DFT results

Li2Si3O7 (lithium trisilicate) in Pbcm
functional: DFT-HSE06
calculated E_gap: 7.19 eV

Ca3PbS4 in Pmmm
functional: DFT-HSE06
calculated E_gap: 2.59 eV